With HSE06, we obtain for the (110) surface of Ag2CdGeS4 [Pna21] (ending in S over Ag3GeS, from the bulk band edges) an ionization potential of 6.64 eV.

Calculations on the (011) surface of Sc3WO7 [C2221] (top layer 2.5 O (out of 3 O), then 2 O, from the bulk band edges) with r2SCAN+U yield an ionization potential of 5.44 eV.